## Fe6N (C2/m)
r2SCAN meta-GGA results
E_f: -0.02 eV per atom